DFT results

According to WC, FeCoPtNi₅ (Pmm2) (remark: doubtful: it includes the strain energy of another functional's geometry) has a ΔHf of -0.06 eV per atom.

At the rVV10 level, C18H10Cl2Sb2 (P21/c) shows a ΔHf of 0.03 eV per atom.

At the PBEsol level, MgLa₂Co₂ (Cmmm) (ferromagnetic) shows a ΔHf of -0.06 eV per atom.

At the MACE-MPA-0 (machine-learned potential) level, LiCa₅Hg₅Sn (Imm2) shows a ΔHf of -0.53 eV per atom.

At the PBEsol level, SrCaRuH6 (F-43m) shows a ΔHf of -0.65 eV per atom.

According to MS1, CoNi₂Cu₂Al₅ (P4mm) has a ΔHf of -0.53 eV per atom.

At the PBEsol level, HfZrLiCuSn₄ (Pmm2) shows a ΔHf of -0.38 eV per atom.

At the TM level, Pb₃Zn₂Te₅ (Cm) (remark: doubtful: it includes the strain energy of another functional's geometry) shows a ΔHf of -0.27 eV per atom.

According to TM, SrO2 (Pa-3) has a ΔHf of -1.93 eV per atom. In the lab, SrO2 (I4/mmm) shows a formation enthalpy of -154 kcal/mol (298 K).

According to PBEsol, AgSbS (Pnma) has a ΔHf of -0.07 eV per atom.

At the MS-PBEl level, Ta5W4 (P-3m1) (remark: doubtful: it includes the strain energy of another functional's geometry) shows a ΔHf of -0.10 eV per atom.

At the r2SCAN+rVV10 level, Nb2WMoCo8 (P3m1) (remark: doubtful: a missing or small moment may come from starting with too little spin, or none) shows a ΔHf of 0.09 eV per atom.

At the PBEsol level, CoNb2O6 (P42/mnm) shows a ΔHf of -2.25 eV per atom.

According to AM05, Fe2ZnSn4 (R-3m) (remark: not the ground state; doubtful: it includes the strain energy of another functional's geometry) has a ΔHf of 0.11 eV per atom.

According to SevenNet-0 (machine-learned potential), TaTiCo₁₀ (Pmmm) has a ΔHf of -0.14 eV per atom.

According to HSE06, Ga4AlN3As2 (Cm) (remark: doubtful: it includes the strain energy of another functional's geometry) has a ΔHf of -0.39 eV per atom.

At the PBEsol level, CaSn₂S₃ (P-3m1) shows a ΔHf of -1.01 eV per atom.

At the PBEsol level, MgCd₅SeTe₅ (P3m1) shows a ΔHf of -0.48 eV per atom.

According to r2SCAN, LaMnRuP₂ (C2) has a ΔHf of -0.99 eV per atom.

According to SG4, ordered Mg₀.₂₅Cd₀.₇₅Se₀.₂₅Te₀.₇₅ (R3m) has a ΔHf of -0.50 eV per atom.

According to LDA, TiCoCuNi (F-43m) has a ΔHf of -0.13 eV per atom.

According to r2SCAN, Co₆In₂SnSb (P-6m2) has a ΔHf of 0.19 eV per atom.

According to r2SCAN, ordered BeSn₀.₅Ge₀.₅Sb₂ (I-4) has a ΔHf of 0.00 eV per atom.

According to SevenNet-l3i5 (machine-learned potential), ordered In₀.₅Ga₀.₅P₀.₅Sb₀.₅ (P3m1) has a ΔHf of -0.21 eV per atom.

At the PBEsol level, CsK3S2 (Ibam) shows a ΔHf of -1.07 eV per atom.

According to r2SCAN, Nb3Zn2 (I4/mmm) has a ΔHf of 0.05 eV per atom.

According to SevenNet-l3i5 (machine-learned potential), CrRh₄NiAl₂ (P4/mmm) has a ΔHf of -0.57 eV per atom.

According to PBEsol, Ag4Hf2Se5S (Pm) has a ΔHf of -0.66 eV per atom.

According to PET-OMAD-S (machine-learned potential), Sn₂GePb (P-6m2) has a ΔHf of 0.13 eV per atom.

According to MACE-MPA-0 (machine-learned potential), cadmium germanium diarsenide (Ama2) has a ΔHf of -0.05 eV per atom. Experiment gives CdGeAs2 (I-42d) a formation enthalpy of -64.8 kJ/mol, or -0.168 eV/atom.

At the r2SCAN level, Ni6Al5Sn (Cmmm) shows a ΔHf of -0.54 eV per atom.

At the r2SCAN level, Y₆FeO₁₂ (R-3) shows a ΔHf of -3.30 eV per atom.